Computed values

Nb4O15Sr5 [P-3c1] was studied in r2SCAN+rVV10, where its bulk modulus B0 equals 136 GPa.

Al3C3Dy(10-11) [P63/mmc] was studied in r²SCAN (remark: may be polar), where its specific surface energy equals 2.1 J m⁻².

As2Co2Sr [I4/mmm] was studied in r²SCAN, where its highest magnetic moment on any atom equals 1.07 μB, its magnetic polarization J equals 0.00 T, its abs(P(EF)) equals 0.00 % and its magnetic energy difference ΔE = E_other − EFM (lowest-energy other order) equals -5 meV per magnetic atom.

The (211) surface of L12 Pt3Cu [Pm-3m] was studied in r2SCAN+rVV10, where its specific surface energy equals 2.3 J m⁻².

Within HSE, InScSe2 [R-3m] is found to have a computed energy gap of 0.5 eV.

The (001) surface of NaTi2O4 [Pnma] was studied in r²SCAN, where its adsorption energy E_ads of H at the r2SCAN level equals -0.19 eV.

The (110) surface of GeSiS4 [I-4] was studied in r2SCAN+rVV10 (remark: on (110), nearest to Ge and S), where its dissociative adsorption energy of H2O (adjacent fragments) with the functional used in this run equals -0.45 eV.

Within r²SCAN, copper(I) aluminate [R-3m] (non-spin-polarized) is found to have a ΔEf of -2.0 eV atom⁻¹.

Cd2CuInSe4 [I-42m] was studied in r2SCAN+rVV10, where its average volume per atom equals 26 Å^3/atom.

Within r2SCAN+rVV10, AgO3Te [P21/m] is found to have a ΔEf of -0.9 eV atom⁻¹.

Ag3BiTe4 [I-42m] was studied in r2SCAN+rVV10, where its crystallographic density Dx equals 6.51 g cm⁻³, its energy relative to competing phases equals 135 meV/atom, its E_coh equals 2.75 eV atom⁻¹ and its DOS at the Fermi level equals 0.46 per eV per atom.

Within the study of doping limits (r2SCAN, against HSE06's band edges), wurtzite zinc(II) oxide is found to have a p-type doping limit above the VBM of 0.02 eV and an n-type doping limit below the CBM of -1.87 eV.

The (210) surface of CaPd4Sb2 [P42/mnm] was studied in r²SCAN, where its specific surface energy equals 0.9 J m⁻².

Within r²SCAN, Be in an interstitial position in OScZr3 [Pm-3m] is found to have an Eb of one added Be atom of -1.35 eV, a V(host + one Be atom) − V(host) of 12.1 Å³ and a difference in total cell magnetic moment (with minus without one interstitial Be atom) of 0.00 μB.

zeta′-Ag2Ga(11-21) was studied in r²SCAN (remark: on the AgGa side of (11−21), O next to Ag, H to Ga), where its r2SCAN H2O* dissociation barrier equals 1.23 eV, its energy barrier for dissociating gaseous H2O on the surface (r²SCAN) equals 0.93 eV and its ETS(H2O dissociation, r²SCAN) equals 0.932 eV.

Within DD-r2SCANH with spin-orbit coupling, Ag3F6Na3O6W2 [R-3] is found to have a computed energy gap of 5.3 eV.

Within r²SCAN, ordered Rb0.25Na0.75Li3SiO4(101) [I4/m] (remark: may be polar) is found to have a specific surface energy of 0.9 J m⁻².

chalcopyrite InGaP2 [I-42d] was studied in r²SCAN, where its net magnetization equals 0.0 μ_B/atom.

Within r²SCAN, Ba4GaO8Ta [Cmmm] is found to have a crystallographic density Dx of 7.02 g cm⁻³, an energy relative to competing phases of -17 meV/atom and an E_coh of 5.96 eV atom⁻¹.

Within RPA on RPBE's orbitals, for r2SCAN+rVV10's lowest face, SbSe2 [C2/m] is found to have an E_surf (RPA) of 0.20 J m⁻².

AlBiO3 [Pcca] was studied in HSE, where its computed energy gap equals 3.5 eV.

Within r²SCAN, N8Sc3Zr4 [P-1] is found to have a modulus of elasticity in shear of 144 GPa and a Young's modulus of 351 GPa.

Within r²SCAN, Se7Sn5 [P21/m] is found to have a bulk modulus B0 of 14 GPa.

Pt2Al [Pnma] was studied in HSE, where its computed energy gap equals 0.0 eV.